First-principles data

We ran PET-OMat-S (machine-learned potential) on MnFePtPd9 in P3m1 and found that its minimum optical phonon frequency ω_min at the Γ point (imaginary modes negative) is 67.72 cm-1.